Simulation summary

B₂Ir₃La [P6/mmm, hexagonal]; r²SCAN; temperature coefficient of resistivity at room temperature 0.35 % per K; electrical resistivity at 77 K 11 μΩ-cm; ρ_wire (8 nm, 300 K, best of three axes) 50 μΩ-cm; current-weighted electron mean free path at room temperature 5.0 nm; Drude relaxation time at room temperature 6.1 fs; electronic heat conductivity λe at room temperature by the Wiedemann–Franz–Lorenz law 14 W/m·K